Simulation summary

## SnGe5N8 (I-4), neutral Ge vacancy (site 2 of 2), 28-atom cell, from the pure elements
HSE06 results
remark: doubtful: it includes the strain energy of another functional's geometry
E_form: 7.84 eV